When CNNb2 in P4/nmm (-0.8% uniaxial deformation along [001]) is calculated with GGA-PBE, the atomic volume is 11.0 Å^3/atom.

We ran PW91 on CuPt in Pm-3m and found that its atomic volume is 13.8 Å^3/atom.

When CGeOSr in P3m1 is calculated with MACE-MPA-0 (machine-learned potential), the atomic volume is 19.4 Å^3/atom.

We ran PBE+D3(BJ) on W3NbS6Se2 in P3m1 and found that its ΔEf is -0.89 eV atom⁻¹.